DFT results

Formula; Symmetry; System; measured; Method; Electron affinity [eV]
Ga2AlSb3; Imm2; (100) surface, 6.6 Å film; -; DFT-PBE; 4.6
skippenite (Bi2Se2Te); R-3m; sheet, 1 layer; -; DFT (LDA); 4.9
theta-alumina; -; (100) face, 5.8-Å-thick slab; Al2O3 (phase not stated): electron affinity 1 eV; revPBE; 2.6
tetragonal ordered Mg₀.₅Zn₀.₅O; P4/mmm; (110) face, 8.6-Å-thick slab; -; DFT-r2SCAN; 3.0